V_O in a-InGaZnO4, 168-atom sample no. 6, Fermi level at the conduction band minimum, against ½O2 / HSE06 (relaxed in HSE06) (remark: a learned potential made the glass; not checked against measurements) / formation energy at the most stable site in charge state +2: 2.26 eV / formation energy at the most stable site in charge state 0: 2.71 eV